DFT results

Crystal	Case	Functional	Remark	Result
Ti(CH3)2Cp2 adsorbed on Si-terminated C54-TiSi2(111) precovered with 17.6 Ti per nm²	1.82 nm² cell	rev-vdW-DF2	the program warned about an electronic state; it may split as it lands	Bader net charge Q_ads -2.67 e; work function change upon adsorption, ΔΦ -0.25 eV; highest harmonic vibrational frequency of the adsorbate 3151 cm⁻¹
am-HfO2 with a surface OH concentration of 6.7 per nm²	Hf atom (in C11H24HfN3; bonded to 3 N and 5 C, and to 2 O of the surface) of reacted HfCp(NMe2)3 (split into C9H17HfN2 (on O) and C2H7N (with H from the slab, with no bond to the surface)), coverage 0.84 per nm²	r²SCAN ΔSCF on r²SCAN+rVV10 geometries	its lab check passed, but had no case like this; one small patch, and a learned potential made the glass; its calibration, in a metal, may not carry over; other products may be lower; less sure for a transition metal in a compound	Hf 4f7/2 core-level binding energy (CLBE, from the surface's pre-adsorption vacuum level, aligned to one measured peak) 19.95 eV
bare Cu(100) surface	ordered monolayer of the phosphonic acid C6H7O3P (R-PO(OH)2 → RPO3* + H2, R = phenyl)	r²SCAN+rVV10 on rev-vdW-DF2 geometries	not checked against measurements; a small difference, which magnifies errors	ΔE_rxn per additional molecule for a coverage change from 3.94 to 4.51 nm⁻² (exothermic if negative) -0.1 eV; ΔE_rxn per additional molecule for a coverage change from 4.51 to 5.26 nm⁻² (exothermic if negative) 3.2 eV
amorphous Al2O3 with 7.2 F per nm²	band of the Al-F stretch of F bonded to Al (the lower in wavenumber of 2 such; 2 modes per cell), 1.1 nm² cell	r²SCAN+rVV10	one small patch, and a learned potential made the glass	avg. bond length (stretching bonds) 1.658 Å; longitudinal Cartesian force constant between the bonded atoms 25.5 eV/Å²